DFT results

Q: What does transition-state theory on r²SCAN+rVV10 (no better than guessing on published processes) give for the initial uptake of MoCl5 after the inhibitor trimethoxy(propyl)silane (100 Pa; a layer with a one-molecule gap in each cell wherever it stays) on amorphous Si3N4 with 4.3 NH2/nm² and 4.3 NH/nm² vs amorphous SiO2 with 4.1 OH/nm² (precursor partial pressure 10 Pa) (remark: this method missed its lab check on sticking probabilities; first steps on ideal surfaces, not a film's selectivity; one patch of a glass that a learned potential made; the slab has a lower form; this approach missed its lab check on selectivity; uptake on Si3N4 may be too high; uptake on SiO2 may be too low)?
A: The log10 of the uptake rate ratio of Si3N4 to SiO2 at 250 °C is 1.0, the log10 of the uptake rate ratio of Si3N4 to SiO2 at 400 °C is 1.7 and the log10 of the uptake rate ratio of Si3N4 to SiO2 at 550 °C is 1.7.